formula	symmetry	theory	result
monoclinic In<sub>2</sub>PbBr<sub>8</sub>	C2/c	r2SCAN+rVV10	4p orbital population per Br atom (occupied states) 5.3; occupied Br 4p band centre relative to the VBM -1.46 eV
ZrTi2Pt9	P4/mmm	r2SCAN	L* 83; colour parameter a* 0.00; CIELAB yellow-blue coordinate b* 0.00; chroma in the CIE L*a*b* colour space 0.00
monoclinic Sb<sub>2</sub>AsS<sub>2</sub>	C2/m	r2SCAN+rVV10 shifted to the HSE06 gap	a-axis refractive index at 589 nm 3.68; refractive index at 589 nm normal to the ab plane 4.48; RI at 589 nm (along b) 4.83
rhombohedral BiCa<sub>2</sub>SbO<sub>6</sub>	R3	r2SCAN	electron effective mass m<sub>n</sub>* (density of states) 1.5 m_e; N<sub>C</sub> (300 K) 4.5e+19 per cm³; energy separation between the two lowest conduction bands 1.52 eV; hole effective mass 2.2 m_e; m<sub>dh</sub>* 6.9 m_e; N<sub>v</sub> at 300 K 4.5e+20 per cm³
monoclinic RhFeAs<sub>6</sub>	C2/m	r2SCAN	net magnetization 0.00 Bohr magnetons per atom
orthorhombic PdBaH<sub>4</sub>	Cmcm	r2SCAN	unscreened plasma frequency 3.66 eV; root mean square (RMS) electron velocity on the Fermi surface 5.10 ×10⁵ m/s; ρ·λ 20.8 ×10⁻¹⁶ Ω m²; ω<sub>p</sub>,min 2.08 eV; largest principal plasma frequency 5.01 eV; ρλ product along the best axis 14.2 ×10⁻¹⁶ Ω m²
Ba3ScIrO6	R-3c	r2SCAN	elastic modulus c<sub>11</sub> 189 GPa; elastic modulus c<sub>12</sub> 86.0 GPa; elastic modulus c<sub>13</sub> 63.4 GPa; elastic modulus c<sub>33</sub> 244 GPa; elastic modulus c<sub>44</sub> 48.9 GPa; elastic modulus c<sub>14</sub> 6.4 GPa
Pd2Pt3Cu3	C2/m	r2SCAN	4d orbital population per Pd atom (occupied states) 9.3; occupied Pd 4d band center relative to the Fermi level -2.81 eV; 5d orbital population per Pt atom (occupied states) 9.0; occupied Pt 5d band center relative to the Fermi level -3.24 eV; 3d orbital population per Cu atom (occupied states) 9.8; occupied Cu 3d band center relative to the Fermi level -2.25 eV
cubic TiInAg<sub>3</sub>S<sub>4</sub>	P-43m	r2SCAN+rVV10	computed band gap E<sub>g</sub> 1.66 eV
tetragonal AlVAsO	P4/nmm	r2SCAN	net magnetization 0.00 Bohr magnetons per atom
K2TlGaO4	I-4	r2SCAN	cell volume per atom 16.9 Å³/atom
monoclinic AuPd<sub>2</sub>F<sub>8</sub>	C2/m	r2SCAN shifted to the HSE06 gap	static refractive index n(0) 2.52; high-frequency dielectric constant ε<sub>∞</sub> 6.33; n at 589 nm 4.35; birefringence Δn at long wavelengths 0.354; birefringence value (Δn) at λ = 589 nm 3.024; direct absorption edge (α = 1 μm⁻¹) 2.12 eV
tetragonal SnNi<sub>2</sub>U<sub>2</sub>	P4/mbm	r2SCAN	DOS at the Fermi level (SOC included) 0.96 per eV per atom
Nb2VRh5	Pbam	r2SCAN	cell volume per atom 14.6 Å³/atom
orthorhombic ordered Na<sub>0.5</sub>Li<sub>1.5</sub>Ge	Pnma	r2SCAN	unscreened plasma frequency 3.54 eV; root mean square (RMS) electron velocity on the Fermi surface 7.31 ×10⁵ m/s; ρ·λ 29.5 ×10⁻¹⁶ Ω m²; ω<sub>p</sub>,min 1.29 eV; largest principal plasma frequency 4.29 eV; ρλ product along the best axis 19.7 ×10⁻¹⁶ Ω m²
tetragonal WBa<sub>2</sub>S<sub>5</sub>	I4mm	r2SCAN+rVV10	electron effective mass m* 0.88 m_e